Computed values

1. CsCu2I3 (cesium copper iodide) [No. 63]: revTPSS calculated band gap 2.05 eV